Calculated properties

Crystal  Space group  System  Theory  Remark  Result
Se-substitutional Si in freestanding ML 1T-ZrSe$_2$  -  -  DFT-HSE06  a shallow level, mostly set by the cell's size; depends on the cell's size; such values missed their lab check  transition level above valence band (+2/+1) 0.76 eV; transition level below conduction band (+2/+1) 0.44 eV; transition level relative to the vacuum level (+2/+1) -5.42 eV
tetragonal perovskite BaTiO$_3$  -  palladium dopant on a titanium site (Pd$_{Ti}$)  DFT-HSE06  the perfect host is probably unstable at 0 K; less sure for a partly filled d or f shell; a lower state may be missing; the host's gap is unsure  transition level above valence band (-2/-3) 2.86 eV; transition level below conduction band (-2/-3) 0.48 eV
4H-SiC  -  arsenic dopant on a silicon site neighboring a silicon vacancy (As$_{Si}$–V$_{Si}$), Si_k–Si_k site pair, M(q = -1) = 2 μ_B, M(q = -2) = 1 μ_B  DFT-r2SCAN  the spin is unsure; this method missed its lab check  transition level above valence band (-1/-2) 1.95 eV; transition level below conduction band (-1/-2) 0.65 eV
Sn-atom interstitial in amorphous SiCN:H film material with hydrogen concentration of 21 at.%  -  ensemble mean over amorphous models, lowest-energy site in each  r2SCAN+rVV10 on r2SCAN geometries  not checked against measurements; the glass is a bond-switching model; the guest binds to a flaw of the glass in some cells; charge or spin leaves the guest in some cells; a charge between them is left out, as it didn't stay on the guest; inside a band  transition level above valence band (+4/+2) -0.17 eV
cubic MgZn$_7$Se$_8$  F$\bar{4}$3m, #216  rhenium dopant on a magnesium site (Re$_{Mg}$), chemically ordered alloy  DFT-HSE06  spin-orbit coupling matters here, and is left out; less sure for a partly filled d or f shell; a charge may not be stable; the host's gap may be too narrow  transition level above valence band (+3/+2) 0.03 eV; transition level below conduction band (+3/+2) 2.46 eV
intralayer interstitial Fe_i in unsupported monolayer InSe  -  -  rev-vdW-DF2  its charges may be different centres; such values missed their lab check  transition level above valence band (+2/+1) -0.51 eV; transition level below conduction band (+2/+1) 1.97 eV; transition level relative to the vacuum level (+2/+1) -6.66 eV
tetragonal Al$_2$SbAs  P$\bar{4}$m2, #115  interstitial ruthenium (Ru$_{i}$), chemically ordered alloy  r2SCAN+rVV10 with HSE06 band edges  a lower state may be missing; spin-orbit coupling matters here, and is left out; less sure for a partly filled d or f shell  transition level above valence band (+1/0) 0.88 eV; transition level below conduction band (+1/0) 0.45 eV
diamond-cubic Ge  Fd-3m  C on Ge's site next to P on Ge's site, net spin 1 μB at charge 0 and 0 μB at charge -1  DFT-HSE06  the pair isn't bound at some charges  transition level above valence band (0/-1) 0.58 eV; transition level below conduction band (0/-1) 0.21 eV